Relaxed structures from a DFT study of the gas-phase ligand exchange Rh(hfac)(CO)2 + Si2H6 → RhH(CO)2 + CF3C(O)CHC(CF3)OSiH2SiH3; hfac: hexafluoroacetylacetonate

They can include metastable forms and fragments. Learned potentials proposed many of the starting structures.

An intermediate (7 C, 6 F, 7 H, 4 O, 1 Rh and 2 Si atoms, singlet), relaxed in ωB97X-D3(BJ):
27
pbc="F F F"
Rh -0.364 0.803 -1.255
C 0.31 -0.514 -2.506
O 0.686 -1.255 -3.271
C -1.273 2.227 -0.31
O -1.816 3.076 0.2
O -0.361 -0.547 0.432
C 0.563 -0.679 1.271
C 1.798 -0.025 1.349
H 2.466 -0.287 2.165
C 2.226 0.951 0.428
O 1.64 1.411 -0.574
C 3.631 1.576 0.635
F 3.532 2.91 0.731
F 4.414 1.289 -0.418
F 4.25 1.13 1.74
C 0.225 -1.739 2.348
F -0.898 -1.392 2.996
F 1.197 -1.891 3.262
F 0.019 -2.932 1.766
Si -2.488 0.167 -1.994
H -2.456 -0.37 -3.383
H -3.438 1.315 -2.011
H -0.419 1.744 -2.471
Si -3.23 -1.474 -0.516
H -4.583 -1.932 -0.938
H -2.309 -2.638 -0.538
H -3.325 -0.924 0.86
